Computed values

formula  system  functional  remark  result
hydroxylated monoclinic HfO2(-111) surface (2.3 terminal OH/nm², 2.3 bridging OH/nm²)  C atom (bonded to 2 H, N and C; one of 2 alike) of intact adsorbed HNEt2, surface coverage 0.76 nm⁻²  PBEsol ΔSCF on r²SCAN+rVV10 geometries  not checked against measurements  core-level C 1s binding-energy shift (relative to C bonded to 2 H, N and C in gaseous HNEt2) -0.59 eV
H-covered Ru(0001) (θ = 1 ML, fcc sites)  C atom (in C16H41HfN4, which has no bond to the surface; bonded to 2 H, N and C; C-N 1.50 Å, C-C 1.52 Å; one of 3 alike) of reacted Hf(NEt2)4 (turned into C16H41HfN4 (with H from the slab, with no bond to the surface)), surface coverage 0.63 nm⁻²  r²SCAN ΔSCF on r²SCAN+rVV10 geometries  not checked against measurements; other products may be lower; the hole is probably overscreened in this small cell  core-level C 1s binding-energy shift (relative to C bonded to 2 H, N and C in gaseous Hf(NEt2)4, a mean over 8 such atoms, after adding the adsorbate-free surface's work function) 1.28 eV; final-state (screening) part of the C 1s shift (relative to C bonded to 2 H, N and C in gaseous Hf(NEt2)4, a mean over 8 such atoms, after adding the adsorbate-free surface's work function) -1.24 eV